Within r2SCAN with HSE06 band edges, Si_Y in rhombohedral YOF (under the most favourable growth conditions for the dopant, Δμ_Si = 0 eV and Δμ_Y = -2.84 eV relative to the elemental phases) (remark: not checked against measurements) is found to have a formation energy E_f of the defect with charge +1 for a Fermi level at the top of the valence band of -2.45 eV, a formation energy E_f of the defect with charge -1 for a Fermi level at the top of the valence band of 8.34 eV and a formation energy with the Fermi level at midgap of 0.87 eV.
Within r2SCAN+rVV10, one N2 molecule in low-density a-SiO2 (lowest-energy site in one cell, centered 3.29 Å from the nearest atom of the pristine glass, shortest contact N–O 3.29 Å) (remark: not checked against measurements; the glass is a bond-switching model) is found to have a solution energy E_sol (gas-phase reference, negative = bound) of -0.25 eV and a zero-point vibrational energy (ZPVE) correction to the solution energy of 0.02 eV.
the reaction Ta((CH3)3CN)* → Ta* + (CH3)3CN* on Si-terminated TaSi2(10-12) was studied in RPBE//rev-vdW-DF2, where its activation energy from the adsorbed reactant equals 1.09 eV.
Within PBE0-D3(BJ)/SMD//B3LYP-D4 with no outer waters, the aqueous ligand substitution [TaO(OH)3(H2O)2] + H3PO4 → [Ta(HPO4)(OH)3(H2O)2] + H2O (ligand, in any protonation state: phosphate) (remark: not checked against measurements, and ωB97M-V/SMD's mean absolute error on binding constants is 8.1 log units) is found to have a log_10 K (25 °C) of 8.8.